formula & case & theory & remark & average distance from Ge to its nearest neighbors [Å] & min. NN distance of Ge [Å] & d$_{max}$(Ge–NN) [Å] & Ge offset from the regular lattice position [Å] & mean nearest-neighbour distance at the substitution site in the pristine host [Å] \\
\hline
InGaZnO4 (R3m) with Ge on 4% of the In sites (4.9×10²⁰ cm⁻³) & crystal with Ga and Zn in separate layers, periodic array of neutral dopants, at the undoped r2SCAN lattice, site symmetry 3m & r2SCAN meta-GGA & not checked against measurements & 1.963 & 1.954 & 1.971 & 0.00 & 2.188 \\
R-3c α-Ga$_2$O$_3$ with 1.56% Ge_Ga (Ge concentration 6.5×10²⁰ cm⁻³) & periodic array of neutral dopants, at the undoped r2SCAN lattice, site symmetry 3 & r2SCAN meta-GGA & not checked against measurements & 1.926 & 1.868 & 1.983 & 0.07 & 1.999 \\